Computed values

Task: estimate the HSE06 result for substitutional Mo (Mo_Si) in diamond cubic Si (Fd-3m, cubic) (charge 0, spin 1, about Td symmetry, nucleus: Si with 4 Si at 2.35 to 2.36 Å, 3.89 Å from the atom with the most spin, mean of 12 alike) (remark: the isotropic part lacks core polarization).
Answer: isotropic hyperfine constant a(²⁹Si) -13.9 MHz and A_dip(²⁹Si) (A∥ = A_iso + 2A_dip) -0.94 MHz

Task: estimate the PBEsol on HSE06 geometries result for a defect pair of an O interstitial and a F interstitial (Oᵢ–Fᵢ) in 4H-SiC (4H polytype, charge 0, spin 1/2, about Cs symmetry, nucleus: Si with 1 O at 1.75 Å, 1 F at 1.80 Å and 3 C at 1.89 Å, 2.72 Å from the atom with the most spin) (remark: this charge is never the stable one; the isotropic part lacks core polarization).
Answer: isotropic hyperfine constant a(²⁹Si) -45.1 MHz and A_dip(²⁹Si) (A∥ = A_iso + 2A_dip) -4.54 MHz

Q: What does DD-PBE0 on HSE06 geometries give for a defect pair of a H interstitial and a vacant N site (Hᵢ–Va_N) in sinoite (Si₂N₂O) (charge -1, spin 1/2, about C1 symmetry, nucleus: Si with 1 H at 1.54 Å, 1 O at 1.66 Å and 2 N at 1.78 to 1.81 Å, with the most spin) (remark: this charge is never the stable one; the isotropic part lacks core polarization)?
A: The isotropic hyperfine constant a(²⁹Si) is -330 MHz and the A_dip(²⁹Si) (A∥ = A_iso + 2A_dip) is -24.6 MHz.

Task: estimate the HSE06 result for an Y substitutional on Si (Y_Si) in α-quartz SiO₂ (P3₂21, trigonal) (charge +1, spin 1, about C1 symmetry, nucleus: Si with 4 O at 1.60 to 1.66 Å, 1.66 Å from the atom with the most spin) (remark: a lower, rearranged state exists; the isotropic part lacks core polarization).
Answer: isotropic hyperfine constant a(²⁹Si) 18.5 MHz and A_dip(²⁹Si) (A∥ = A_iso + 2A_dip) 0.64 MHz

Q: What does DD-PBE0 on HSE06 geometries give for Al on Si's site next to C on N's site in beta-Si3N4 (P63/m) (charge +1, spin 1/2, on the N site with 3 Si at a mean 1.73 Å, about C1 symmetry, nucleus: Si with 3 N at 1.71 to 1.73 Å and 1 C at 1.93 Å, 1.93 Å from the atom with the most spin, the lower in isotropic coupling's size of 2 such) (remark: the isotropic part lacks core polarization)?
A: The isotropic hyperfine constant a(²⁹Si) is 7.25 MHz and the A_dip(²⁹Si) (A∥ = A_iso + 2A_dip) is -2.42 MHz.